Computed values

1. FGdO15Zr7 (space group P1): PBE0 ΔEf -3.62 eV/atom
2. CoIrSi (space group Pnma): r2SCAN meta-GGA ΔEf -0.46 eV/atom